Calculated properties

According to PBE+D4, AlGa2InP4 [R3m] (remark: doubtful: it includes the strain energy of another functional's geometry) has a formation energy of -0.39 eV/atom.